Computed values

Compound & Space group & Case & Theory & Remark & Result \\
\hline
TiTaIrNi5 & Pmm2 & -1.5% biaxial strain in the (010) plane, other dimensions held & mBEEF & doubtful: the average over energy may be far from the value at the Fermi level itself, and can even change the other way & density of states within about 0.2 eV of the Fermi level 0.316 states/eV per atom \\
GeIr₂Ni₂Si & P4mm & - & r²SCAN & - & volume 12.7 Å³ per atom \\